Q: What does DFT-PBEsol give for boron arsenide (BAs) (F-43m, #216) (under (001)[110] shear, all other stress components relaxed) (remark: not checked against measurements)?
A: The engineering shear strain γ at the ideal shear strength is 28 %.